low-cristobalite SiO2(101) (single-silanol coverage: 4.9 nm⁻²), band of the scissor of CH2 bonded to C and Zn (one mode per cell) at the reacting site after the step Hf-O-H* + ZnEt2 → Hf-O-ZnEt* + C2H6 (earlier: HfCl4 binds at O-H and loses Cl as HCl, then H2O replaces the grafted group's Cl with OH, releasing HCl (three times)), 1.6 nm² cell; DFT-PBEsol (remark: such values missed their lab check in r2SCAN+rVV10; another conformer than in r2SCAN+rVV10; the product may have lower forms); harmonic wavenumber: 1382 cm-1
H-saturated Si(100)-2×1 (two H per dimer, one on each Si), band of the antisymmetric Si-C stretch of CH3 bonded to Si (mixed with the rock of CH3 bonded to Si; 2 modes per cell) at the reacting site after the step Si-H* + SiMe3(NMe2) → Si-SiMe3* + HNMe2, 1.2 nm² cell; r2SCAN+rVV10 (remark: the product may have lower forms); harmonic wavenumber (intensity-weighted mean): 690 cm-1; harmonic wavenumber with D in place of H: 544 cm-1